Simulation summary

At the DFT-r2SCAN level, a Zn atom (bonded to 4 O at 1.94 to 1.99 Å) in low-density non-crystalline InGaZnO4 (mass density 5.53 g/cm³) (no defects, quench #8) (remark: such values missed their lab check; a learned potential made the glass) shows a C_Q (e²qQ/h) of ⁶⁷Zn of 10.7 MHz and a quadrupole asymmetry parameter η of 0.53.